compound  space group  case  functional  remark  result
Ba2ScNbO6  P4/mmm  +1% uniaxial strain parallel to [110]  revTPSS  doubtful  hole conductivity effective mass (directional harmonic mean) 1.587 m_e
ordered Sc0.6Al0.4N  R-3m  -  WC  -  hole conductivity effective mass (directional harmonic mean) 0.459 m_e
CsPbClBr2  P4/mmm  -3% uniaxial strain parallel to [100]  LDA  -  hole conductivity effective mass (directional harmonic mean) 0.100 m_e; E(ε) − E(0) 7.762 meV/atom; uniaxial normal stress (compression negative) -2.335 GPa
CaPbZrTiO6  Aem2  -  LDA+U  doubtful  hole conductivity effective mass (directional harmonic mean) 2.849 m_e
La2O3  Pbcn  -  LAK  doubtful  hole conductivity effective mass (directional harmonic mean) 1.830 m_e
Mg3Zn3SSe5  P3m1  same cell size and shape as Cd3Zn3SSe5  PBEsol  -  hole conductivity effective mass (directional harmonic mean) 0.399 m_e
K2CuSb  Cmcm  (001) in-plane biaxial strain of +2%  TASK  -  hole conductivity effective mass (directional harmonic mean) 1.954 m_e
CoGa2O4  Fd-3m  +2% uniaxial strain parallel to [110]  PBE  doubtful  hole conductivity effective mass (directional harmonic mean) 3.318 m_e
SiGe  Cm  -  PBE  -  hole conductivity effective mass (directional harmonic mean) 0.133 m_e
Li2CaGeO4  I-42m  (001) in-plane biaxial strain of -0.5%  PW91  doubtful  hole conductivity effective mass (directional harmonic mean) 1.861 m_e
Sc8AlInN10  P4/m  +4.5% shear deformation between [110] and [001]  PBEsol  -  hole conductivity effective mass (directional harmonic mean) 0.406 m_e; E(ε) − E(0) 11.44 meV/atom; τ_shear 7.334 GPa
half-Heusler ZrCoAs  -  -  PBEsol  -  hole conductivity effective mass (directional harmonic mean) 1.198 m_e; G_Hill 88.99 GPa; E_VRH 226.9 GPa; C11 299.8 GPa; C12 102.0 GPa
ordered Sc0.5In0.5N  P4/mmm  -  PW91  doubtful  hole conductivity effective mass (directional harmonic mean) 0.529 m_e
ZrSi5N8  Pm  -  GFN1-xTB (tight binding)  -  hole conductivity effective mass (directional harmonic mean) 2.101 m_e; G_Hill 52.48 GPa; E_VRH 141.3 GPa; Poisson's ratio (Voigt–Reuss–Hill average) 0.346; speed of sound (longitudinal, polycrystalline) 8.111 km/s
GeSnO4  P312  -  LAK  -  hole conductivity effective mass (directional harmonic mean) 3.155 m_e
Ta2O5  Pmm2  (001) in-plane biaxial strain of -1%  PBE  -  hole conductivity effective mass (directional harmonic mean) 1.924 m_e; E(ε) − E(0) 3.065 meV/atom; average in-plane stress (tensile positive) -3.593 GPa
InBO3  Pmmn  -  PBE  doubtful  hole conductivity effective mass (directional harmonic mean) 4.471 m_e
beta-SiBr4  -  (100) in-plane biaxial strain of +1.5%  r2SCAN+D3(BJ)  -  hole conductivity effective mass (directional harmonic mean) 2.193 m_e; E(ε) − E(0) 0.513 meV/atom; average in-plane stress (tensile positive) 0.201 GPa
LaGaB2O6  R3  -  r2SCAN+rVV10  doubtful  hole conductivity effective mass (directional harmonic mean) 4.764 m_e
ordered AlP0.5Sb0.5  P3m1  -0.5% uniaxial strain parallel to [11-20]  PBEsol  doubtful: the gap is so narrow that the bands may be inverted  hole conductivity effective mass (directional harmonic mean) 0.272 m_e
Ga5ScN6  Cm  -  PBEsol  -  hole conductivity effective mass (directional harmonic mean) 1.234 m_e
Au4OS  P-43m  -  rSCAN  -  hole conductivity effective mass (directional harmonic mean) 0.320 m_e
Cs2AgTaS4  Fddd  [100] axis strained by +3%, remaining dimensions unchanged  AM05  -  hole conductivity effective mass (directional harmonic mean) 1.710 m_e; E(ε) − E(0) 4.886 meV/atom; uniaxial normal stress (compression negative) 1.515 GPa
Sr2PbSnO6  C2/m  -  PBE  doubtful  hole conductivity effective mass (directional harmonic mean) 1.972 m_e